## CoFe₃ (No. 129)
r2SCAN results
magnetic moment: 2.47 μ_B/atom
expt.: CoFe3 (phase not stated): saturation moment per atom = 2.5 μB (approximate peak value of Fe-Co alloys near this composition)

## CuV₂Ti (No. 99)
r2SCAN results
occupation n_3d per Ti atom: 3.0
band center ε_3d − EF of occupied Ti states: -1.40 eV
occupation n_3d per V atom: 4.0
band center ε_3d − EF of occupied V states: -1.39 eV
occupation n_3d per Cu atom: 9.6
band center ε_3d − EF of occupied Cu states: -3.36 eV

## PdSrP (No. 109)
r2SCAN results
plasma frequency ωp: 3.86 eV
Fermi velocity vF (rms): 5.57 ×10⁵ m/s
figure of merit ρ0λ: 18.6 ×10⁻¹⁶ Ω m²
smallest intraband plasma frequency: 3.50 eV
highest plasma frequency ωp in any direction: 4.03 eV
ρλ along the most favorable axis: 16.6 ×10⁻¹⁶ Ω m²

## PuAcLi₂Se₄ (No. 10)
r2SCAN+rVV10 results
E above hull: 61 meV per atom
cohesive energy (E_coh): 4.52 eV/atom
ρ_calc: 6.44 g cm⁻³
heat of formation with spin-orbit effects included: -1.809 eV/atom